[DFT (r2SCAN)] NaPd5Si2 in I4/mmm, (100) surface: surface energy per unit area = 1.01 J/m^2
[DFT (r2SCAN)] Ag2HgGeTeSe3(011) slab in #1: surface energy per unit area = 0.21 J/m^2
[DFT (r2SCAN)] Na2SrSiS4 in I-42m, (110) surface: surface energy per unit area = 0.38 J/m^2
[r²SCAN+rVV10] Zn5In2Te8(001) slab in #3: surface energy per unit area = 0.48 J/m^2
[DFT-PBEsol] Pt2Si3(10-10) slab in #194: surface energy per unit area = 1.22 J/m^2
[DFT (r2SCAN)] NbRuSb half-Heusler(331) slab (remark: may be polar): surface energy per unit area = 2.12 J/m^2
[DFT (r2SCAN)] ZrCrMn in Pm, (120) surface: surface energy per unit area = 2.07 J/m^2
[r²SCAN+rVV10] Ag2CdSiS4(120) slab in #31 (remark: perhaps lowered by a distortion): surface energy per unit area = 0.39 J/m^2
[DFT (r2SCAN)] 8H-SiC(21-30) slab in #186: surface energy per unit area = 3.40 J/m^2 [experimental value: SiC (hexagonal, P63mc): mean surface energy 3 J/m²]
[DFT (r2SCAN)] SrCuBi(11-24) slab in #194: surface energy per unit area = 0.64 J/m^2
[DFT (r2SCAN)] TmNiGa(101) slab in #62, spin polarization neglected: surface energy per unit area = 1.28 J/m^2
[DFT (r2SCAN)] Dy4CoCd(111) slab in #216, spin polarization neglected: surface energy per unit area = 1.09 J/m^2
[DFT (r2SCAN)] ordered In0.75Al0.25P(100) slab in #215: surface energy per unit area = 1.03 J/m^2
[r²SCAN+rVV10] γ-Pb3V2O8(01-12) slab: surface energy per unit area = 0.55 J/m^2
[r²SCAN+rVV10] WTeSe(100) slab in #12: surface energy per unit area = 0.17 J/m^2
[DFT (r2SCAN)] zircon-type ScPO4(310) slab: surface energy per unit area = 0.92 J/m^2
[DFT (r2SCAN)] Mn2FeAl in Imm2, (110) surface: surface energy per unit area = 2.16 J/m^2
[DFT (r2SCAN)] Mg2AsN3 in Cmc21, (100) surface: surface energy per unit area = 1.49 J/m^2
[r²SCAN+rVV10] Sr3(AsO4)2(0001) slab in #166: surface energy per unit area = 0.86 J/m^2
[r²SCAN+rVV10] zinc-blende MnTe(110) slab: surface energy per unit area = 0.51 J/m^2
[r²SCAN+U+rVV10] rutile TiO2 in P42/mnm, (310) surface: surface energy per unit area = 1.42 J/m^2 [experimental value: TiO2 (rutile, P42/mnm): mean surface energy 2.2 J/m² (surface enthalpy)]
[r²SCAN+rVV10] wurtzite HgS(11-20) slab in #186: surface energy per unit area = 0.28 J/m^2
[DFT (r2SCAN)] α-Si3N4(0001) slab: surface energy per unit area = 2.76 J/m^2 [experimental value: Si3N4 (phase not stated): mean surface energy 1.8 J/m² (powder, clean, not oxidised)]
[DFT (r2SCAN)] ZrWO4 in I41/amd, (111) surface: surface energy per unit area = 1.29 J/m^2
[DFT (r2SCAN)] Ni4TiGeO8(110) slab in #216: surface energy per unit area = 1.72 J/m^2
[DFT (r2SCAN)] ScZr2N3 in P-3m1, (10-12) surface: surface energy per unit area = 1.55 J/m^2
[DFT (r2SCAN)] AgAlTeSe(011) slab in #24: surface energy per unit area = 0.31 J/m^2
[DFT (r2SCAN)] Ag2CdSiSe3S in P1, (101) surface (remark: perhaps lowered by a distortion): surface energy per unit area = 0.37 J/m^2
[DFT (r2SCAN)] BiCrTeO6(10-13) slab in #163: surface energy per unit area = 1.01 J/m^2
[DFT (r2SCAN)] Na3OBr antiperovskite(310) slab: surface energy per unit area = 0.54 J/m^2
[DFT (r2SCAN)] Li2HgGeSe4(101) slab in #121: surface energy per unit area = 0.34 J/m^2
[DFT (r2SCAN)] ScZr9Al2(100) slab in #123: surface energy per unit area = 1.62 J/m^2